Computed values

rev-vdW-DF2 predicts that Cu substituting for one Si atom at a depth of 0.4 Å in Sc-terminated ScSi(010) (axes c < a < b) (remark: this method missed its lab check on pure metals) has a Cu-for-Si substitution energy vs. solid copper and silicon of 1.06 eV.

BEEF-vdW on rescaled rev-vdW-DF2 geometries predicts that F in place of one Si atom 5.0 Å below the Ni/Si-terminated NiSi(010) surface (axes b < a < c) (remark: the same calculation in rev-vdW-DF2 missed its lab check on pure metals) has a F_Si defect formation energy with chemical potentials fixed by gas-phase HF minus ½ H2 for F and the elemental solid for Si of 2.63 eV.

BEEF-vdW on rescaled rev-vdW-DF2 geometries gives a single germanium atom substituted into the aluminum lattice 2.4 Å beneath the (111) face (remark: the same calculation in rev-vdW-DF2 missed its lab check on pure metals) a Ge-for-Al substitution energy vs. solid germanium and aluminum of 0.46 eV and an energy of the impurity at this site relative to the same kind of site 4.7 Å deep (negative means more stable here) of -0.05 eV.

r2SCAN+rVV10 on rescaled rev-vdW-DF2 geometries gives H incorporated at one Si lattice site in the uppermost plane of the Si-terminated (111) facet of C54 TiSi2 (axes a < b < c, H sits at the side of the vacancy, whose formation is included) (remark: the same calculation in rev-vdW-DF2 missed its lab check on pure metals; the clean surface is partly reconstructed) a substitution energy (H taken from gaseous ½ H2, Si returned to solid Si) of 0.03 eV and an energy of the impurity at this site relative to the same kind of site 4.4 Å deep (negative means more stable here) of -1.85 eV.

rev-vdW-DF2 gives one P-for-Al substitution 2.8 Å deep in RuAl(100) with Al termination (remark: this method missed its lab check on pure metals) a P-on-Al defect formation energy E_f (chemical potentials: gas-phase PH3 − 3/2 H2 for P, elemental solid for Al) of -0.07 eV and an energy of the impurity at this site relative to the same kind of site 5.8 Å deep (negative means more stable here) of 0.37 eV.

BEEF-vdW on rescaled rev-vdW-DF2 geometries predicts that S in place of one Rh atom 2.2 Å below the Rh(111) surface (remark: the same calculation in rev-vdW-DF2 missed its lab check on pure metals) has an energy to replace one rhodium atom with sulfur, using gaseous H2S minus H2 as the source and solid rhodium as the sink of 0.84 eV and an energy of the impurity at this site relative to the same kind of site 4.3 Å deep (negative means more stable here) of -0.31 eV.

r2SCAN+rVV10 on rescaled rev-vdW-DF2 geometries predicts that Cl-doped stepped Mo(321) (one dopant atom on the Mo site 2.3 Å below the surface) (remark: the same calculation in rev-vdW-DF2 missed its lab check on pure metals) has a Cl_Mo defect formation energy with chemical potentials fixed by gas-phase HCl minus ½ H2 for Cl and the elemental solid for Mo of 4.17 eV and an energy of the impurity at this site relative to the same kind of site 4.0 Å deep (negative means more stable here) of 0.07 eV.

RPBE on rescaled rev-vdW-DF2 geometries predicts that I substituting for one Ta atom at a depth of 0.8 Å in Si-terminated TaSi2(10-12) (structural relaxation displaces iodine from the site) (remark: the same calculation in rev-vdW-DF2 missed its lab check on pure metals; a host atom moved far off its site) has an I_Ta defect formation energy with chemical potentials fixed by gas-phase HI minus ½ H2 for I and the elemental solid for Ta of 1.17 eV.

BEEF-vdW on rescaled rev-vdW-DF2 geometries gives Ge in place of one Cu atom 2.5 Å below the Cu(110) surface (remark: the same calculation in rev-vdW-DF2 missed its lab check on pure metals) a Ge-for-Cu substitution energy vs. solid germanium and copper of 0.13 eV and an energy of the impurity at this site relative to the same kind of site 3.7 Å deep (negative means more stable here) of 0.05 eV.

RPBE on rescaled rev-vdW-DF2 geometries predicts that In replacing one Si atom at a depth of 0.6 Å in Ni-terminated δ-Ni2Si(100) (shortest axis b, longest axis c, indium relaxes out of the lattice site) (remark: the same calculation in rev-vdW-DF2 missed its lab check on pure metals; the clean slab may be magnetic; run without spin, though it may be magnetic) has an In-on-Si defect formation energy E_f (chemical potentials: gas-phase InH3 − 3/2 H2 for In, elemental solid for Si) of -0.76 eV.

RPBE on rescaled rev-vdW-DF2 geometries predicts that Mg in place of one Ir atom 4.4 Å below the Al/Ir-terminated IrAl(110) surface (remark: the same calculation in rev-vdW-DF2 missed its lab check on pure metals) has a Mg-for-Ir substitution energy vs. solid magnesium and iridium of 1.86 eV.

r2SCAN+rVV10 on rescaled rev-vdW-DF2 geometries gives a single aluminum atom substituted into the platinum lattice 2.3 Å beneath the (111) face (remark: the same calculation in rev-vdW-DF2 missed its lab check on pure metals) an Al-for-Pt substitution energy vs. solid aluminum and platinum of -3.20 eV and an energy of the impurity at this site relative to the same kind of site 4.6 Å deep (negative means more stable here) of -0.14 eV.

RPBE on rescaled rev-vdW-DF2 geometries predicts that W in place of one Si atom 6.1 Å below the Si-terminated CoSi2(111) surface (remark: the same calculation in rev-vdW-DF2 missed its lab check on pure metals; the thin clean slab is slightly more stable with its upper planes slid) has a W-for-Si substitution energy vs. solid tungsten and silicon of 0.80 eV.

r2SCAN+rVV10 on rescaled rev-vdW-DF2 geometries gives Ag in place of one Si atom 0.5 Å below the Si-terminated tetragonal WSi2(112) surface (remark: the same calculation in rev-vdW-DF2 missed its lab check on pure metals) an Ag-for-Si substitution energy vs. solid silver and silicon of 0.55 eV and an energy of the impurity at this site relative to the same kind of site 4.4 Å deep (negative means more stable here) of -2.62 eV.

BEEF-vdW on rescaled rev-vdW-DF2 geometries gives a single antimony atom substituted into the ruthenium lattice 3.0 Å beneath the (10-10) face (remark: the same calculation in rev-vdW-DF2 missed its lab check on pure metals) a Sb-on-Ru defect formation energy E_f (chemical potentials: gas-phase SbH3 − 3/2 H2 for Sb, elemental solid for Ru) of -0.32 eV and an energy of the impurity at this site relative to the same kind of site 4.6 Å deep (negative means more stable here) of 0.17 eV.

BEEF-vdW on rescaled rev-vdW-DF2 geometries predicts that S substituting for one Si atom in the outermost atomic layer of Si-terminated NiSi2(111) (remark: the same calculation in rev-vdW-DF2 missed its lab check on pure metals) has an energy to replace one silicon atom with sulfur, using gaseous H2S minus H2 as the source and solid silicon as the sink of -0.09 eV and an energy of the impurity at this site relative to the same kind of site 4.6 Å deep (negative means more stable here) of -1.39 eV.

BEEF-vdW on rescaled rev-vdW-DF2 geometries gives Ni in place of one Si atom 1.9 Å below the Si-terminated PtSi(011) surface (axes b < a < c) (remark: the same calculation in rev-vdW-DF2 missed its lab check on pure metals; metastable, as a structure with a displaced host atom lies lower) a substitutional incorporation energy of Ni from its ferromagnetic elemental solid, with the displaced Si placed in solid Si of 0.89 eV and an energy of the impurity at this site relative to the same kind of site 5.1 Å deep (negative means more stable here) of 0.09 eV.

rev-vdW-DF2 gives a single F-for-Ni substitution 4.2 Å under the mixed Al–Ni termination of NiAl(110) (remark: this method missed its lab check on pure metals) an energy to replace nickel with fluorine, using ferromagnetic solid nickel and gas-phase HF minus ½ H2 as reservoirs of 1.62 eV.

BEEF-vdW on rescaled rev-vdW-DF2 geometries gives Br in place of one Ti atom 4.0 Å below the Al-terminated Al3Ti(110) surface (Br relaxes off the site) (remark: the same calculation in rev-vdW-DF2 missed its lab check on pure metals; a host atom moved far off its site) a Br_Ti defect formation energy with chemical potentials fixed by gas-phase HBr minus ½ H2 for Br and the elemental solid for Ti of 3.42 eV.

PBEsol on r2SCAN geometries predicts that Mg on W's site in amorphous W2N (mean over sites) (remark: not checked against measurements; a learned potential made the glass) has a substitutional defect formation energy (bulk Mg and bulk W reservoirs) of 0.60 eV.

rev-vdW-DF2 predicts that Ga substituting for one Nb atom at a depth of 3.3 Å in Si-terminated NbSi2(10-12) (remark: this method missed its lab check on pure metals) has a Ga-on-Nb defect formation energy E_f (chemical potentials: gas-phase GaH3 − 3/2 H2 for Ga, elemental solid for Nb) of 1.89 eV and an energy of the impurity at this site relative to the same kind of site 4.1 Å deep (negative means more stable here) of -0.46 eV.

BEEF-vdW on rescaled rev-vdW-DF2 geometries gives one Cl-for-Si substitution 5.6 Å deep in ZrSi2(021) with Si termination (axes c < a < b) (remark: the same calculation in rev-vdW-DF2 missed its lab check on pure metals) a Cl_Si defect formation energy with chemical potentials fixed by gas-phase HCl minus ½ H2 for Cl and the elemental solid for Si of 2.24 eV.

BEEF-vdW on rescaled rev-vdW-DF2 geometries predicts that RuSi(110) (CsCl prototype, Ru/Si termination) with F on one Si site 4.2 Å deep (remark: the same calculation in rev-vdW-DF2 missed its lab check on pure metals) has a F_Si defect formation energy with chemical potentials fixed by gas-phase HF minus ½ H2 for F and the elemental solid for Si of 3.68 eV.

r2SCAN+rVV10 on rescaled rev-vdW-DF2 geometries gives one Sn-for-Al substitution 4.0 Å deep in Al3Ta(110) with Al termination (remark: the same calculation in rev-vdW-DF2 missed its lab check on pure metals) a ΔE_sub for host + α-Sn(s) → Sn-substituted host + Al(s) of 1.43 eV.

BEEF-vdW on rescaled rev-vdW-DF2 geometries predicts that one Sn atom replacing one Si atom 2.5 Å under the Si-terminated (112) face of MoSi2 in its tetragonal form (remark: the same calculation in rev-vdW-DF2 missed its lab check on pure metals) has a ΔE_sub for host + α-Sn(s) → Sn-substituted host + Si(s) of 2.31 eV and an energy of the impurity at this site relative to the same kind of site 4.4 Å deep (negative means more stable here) of 0.32 eV.

BEEF-vdW on rescaled rev-vdW-DF2 geometries gives a single magnesium atom substituted into the iridium lattice 1.8 Å beneath the (100) face (remark: the same calculation in rev-vdW-DF2 missed its lab check on pure metals; the real surface reconstructs, unlike this one) a Mg-for-Ir substitution energy vs. solid magnesium and iridium of -0.67 eV and an energy of the impurity at this site relative to the same kind of site 3.8 Å deep (negative means more stable here) of -0.12 eV.

BEEF-vdW on rescaled rev-vdW-DF2 geometries gives one Mg-for-Al substitution 2.3 Å deep in θ-CuAl2(001) with Al termination (remark: the same calculation in rev-vdW-DF2 missed its lab check on pure metals) a Mg-for-Al substitution energy vs. solid magnesium and aluminum of 0.19 eV and an energy of the impurity at this site relative to the same kind of site 4.7 Å deep (negative means more stable here) of 0.15 eV.

r²SCAN gives substitutional ruthenium on an tantalum site in a-Ru37Ta37N26 (averaged over the different sites) (remark: not checked against measurements; a learned potential made the glass; only 2 sites gave a value) a substitutional defect formation energy (bulk Ru and bulk Ta reservoirs) of 2.33 eV.

RPBE on rescaled rev-vdW-DF2 geometries gives one hafnium atom incorporated on the cobalt sublattice of CoSi at 0.1 Å below the Co/Si-terminated (100) face (remark: the same calculation in rev-vdW-DF2 missed its lab check on pure metals; the clean slab may be magnetic) a Hf-for-Co substitutional energy E_subst (reference states: pure solid Hf, pure ferromagnetic solid Co) of 0.70 eV.

RPBE on r2SCAN geometries gives substitutional indium on an tungsten site in a-W2N (averaged over the different sites) (remark: not checked against measurements; a learned potential made the glass) a substitutional defect formation energy (bulk In and bulk W reservoirs) of 1.24 eV.

rev-vdW-DF2 gives Ta substituting for one Si atom in the outermost atomic layer of Si-terminated IrSi(011) (unit cell with b < a < c) (remark: this method missed its lab check on pure metals) a Ta-for-Si substitution energy vs. solid tantalum and silicon of 1.40 eV.

r2SCAN+rVV10 on rescaled rev-vdW-DF2 geometries predicts that a single tantalum atom substituted into the niobium lattice 2.2 Å beneath the (110) face (remark: the same calculation in rev-vdW-DF2 missed its lab check on pure metals) has a Ta-for-Nb substitution energy vs. solid tantalum and niobium of -0.05 eV and an energy of the impurity at this site relative to the same kind of site 4.6 Å deep (negative means more stable here) of -0.02 eV.